Calculated properties

According to LDA, Al2NP [R3m, rhombohedral] (+3% (0001) biaxial strain) has a lowest ω_opt(Γ) (< 0 if imaginary) of 151.2 cm⁻¹.